ordered MoS0.5Se1.25Te0.25 (P3m1) by LDA → calculated gap between filled and empty levels 0.107 eV
MgCu2SiS4 (Pmn2_1), Hf_Cu, 1 in 8 by TM → calculated gap between filled and empty levels 0.368 eV
silver zinc gallium selenide (AgZn2GaSe4) (Pm) by r²SCAN+rVV10 → calculated gap between filled and empty levels 0.000 eV
In3PAsSb (P-4m2), P_i[0], 24-atom cell by HSE06 → calculated gap between filled and empty levels 0.000 eV